r²SCAN+rVV10 run on wurtzite cadmium(II) selenide (P6₃mc, hexagonal) finished: formation energy = -0.7 eV/atom [measured: formation enthalpy = -144.8 kJ/mol]
r²SCAN+rVV10 run on AuGaTeS (Cc, monoclinic), (111̄) surface finished: surface energy = 0.6 J/m2
TASK run on Ca₃GaN₃ (P6₃/m, hexagonal) finished: theoretical excess of the least direct gap over the band gap in TASK = 0.22 eV
r²SCAN+rVV10 run on Ag₂ZnGeTe₄ (I4̄, tetragonal) finished: volume = 30 Å³/atom
r2SCAN run on La₂Ni₃ZnSi₄ (P4̄m2, tetragonal) finished: density = 6.29 g/cm³, energy above competing phases = 16 meV/atom, cohesive energy = 4.92 eV/atom, states at Fermi level = 0.46 per eV per atom
r2SCAN run on Zr₅SiSb₃ (P6₃/mcm, hexagonal) finished: magnetic moment = 0.0 μB/atom
Boltzmann equation in r²SCAN+rVV10 run on HfTeSe₄ (P2/m, monoclinic) finished: share of the lattice thermal conductivity that is tunnelling between modes at 300 K by the Boltzmann equation in r2SCAN = 3.38 %, ratio of the best direction's lattice thermal conductivity to the worst's at 300 K by the Boltzmann equation in r2SCAN = 4.41, lattice thermal conductivity in r2SCAN with dispersion forces at 300 K in the worst direction = 1.37 W/(m K), mean width of the phonons, as a share of their frequency, in r2SCAN with dispersion forces at 300 K = 3.8 %, mean lattice thermal conductivity at 300 K by the Boltzmann equation in r2SCAN = 4.42 W/(m K)
r²SCAN+rVV10 run on CuGeAsSe (Pca2₁, orthorhombic) finished: density = 5.61 g/cm³, energy above competing phases = 7 meV/atom, cohesive energy = 3.66 eV/atom
r²SCAN0 run on YCuW₂O₈ (P2/c, monoclinic) finished: magnetic moment = 0.0 μB/atom
PBEsol run on Ba₆Bi₃O (Cmc2₁, orthorhombic) finished: formation energy = -1.2 eV/atom
r2SCAN run on Hf₅Sn₂ (Cmcm, orthorhombic) finished: width of the hyperbolic range of photon energy = 0.00 eV, chroma C* = 3, lightness L* = 77, redness a* = -1, yellowness b* = 3, least plasma energy over polarisations = 1.49 eV
PET-MAD, on structures that it relaxed and DFT didn't run on Ca3RhC4 (C2/m), (001) surface (remark: on (001), O next to Ca, H to C and Ca) finished: barrier to splitting adsorbed H2O by a learned potential, which relaxed the structures = 0.10 eV, transition-state energy for splitting H2O by a learned potential, which relaxed the structures = -1.06 eV
r2SCAN run on LaMoN3 (C2/c) finished: bulk modulus = 91 GPa
HSE06 run on Ni₂Mn₃O₈ (R3̄m, rhombohedral), temperature: 300 finished: share of the heat-carrying phonons' scattering that is by four-phonon collisions at 300 K by the Boltzmann equation in HSE06 = 3.7 %, free path beyond which half of the heat is carried at 300 K by the Boltzmann equation in HSE06 = 50.9 nm
HSE06 with spin-orbit coupling where it matters, over all directions run on AgZn₂GaTe₄ (Cm, monoclinic) finished: electron effective mass = 0.16 m_e
Boltzmann equation in PET-OMat, on a structure that the potential relaxed and DFT didn't run on CuNiMnO4 (P4322), temperature: 300, grain: 20 (remark: without scattering by spins) finished: mean lattice thermal conductivity at 300 K by the Boltzmann equation in a learned potential = 7.72 W/(m K), lattice thermal conductivity in its best direction at 300 K by the Boltzmann equation in a learned potential = 8.20 W/(m K), lattice thermal conductivity in its worst direction at 300 K by the Boltzmann equation in a learned potential = 7.48 W/(m K), ratio of the best direction's lattice thermal conductivity to the worst's at 300 K by the Boltzmann equation in a learned potential = 1.10, mean lattice thermal conductivity with one isotope of each element at 300 K by the Boltzmann equation in a learned potential = 7.77 W/(m K), lattice thermal conductivity along a at 300 K by the Boltzmann equation in a learned potential = 7.48 W/(m K)